Calculated properties

## trigonal SnMoS4 (space group P3m1, trigonal)
DFT (LDA) results
remark: doubtful: it includes the strain energy of another functional's geometry
energy of formation: -0.6 eV/atom